Calculated properties

1. Nb5Ta8 [P-1], neutral Nb-on-Ta antisite defect (NbTa) (site 4 of 4), 26-atom simulation cell: HSE06 density of states N(E) averaged over approximately E_F ± 0.4 eV 1.077 states/eV per atom
2. MgLiCl2Br(010) slab [P21/m], t_film = 9.4 Å: r²SCAN+D3(BJ) calculated minimum direct band gap 5.430 eV
3. ZrRh3Ge2 [P63/mmc], neutral Ge-on-Rh antisite (11-fold site), 36-atom cell, from the pure elements: SevenNet-l3i5 (machine-learned potential) formation energy 0.89 eV
4. SnPt2Ca2 [C2/m], In substitutional on Sn (InSn), sublattice concentration 1/6: rev-vdW-DF2 density of states N(E) averaged over approximately E_F ± 0.4 eV 0.473 states/eV per atom
5. PtSrBa [P3m1]: SevenNet-0 (machine-learned potential) E_form -0.71 eV/atom
6. CuCs2Fr2Br3 [Cmmm]: PBEsol ρ 4.418 g cm⁻³, average nearest-neighbor distance 3.615 Å, lattice constant a 10.26 Å, length of lattice vector b 14.56 Å, c-axis lattice parameter 5.108 Å, mean Fr–neighbor distance (6 nearest neighbors) 3.627 Å
7. Nb2SrBa3O9 [P-3m1], H substitutional on O (HO) (6-fold site), sublattice concentration 1/18: LDA (remark: doubtful) net spin magnetic moment per cell 0.315 μ_B, maximum atom-resolved spin moment 0.088 μ_B
8. InAg2Sr2(101) slab [P4/mbm], t_film = 9.4 Å: HISS (remark: doubtful: it includes the strain energy of another functional's geometry) surface energy per unit area 0.58 J/m²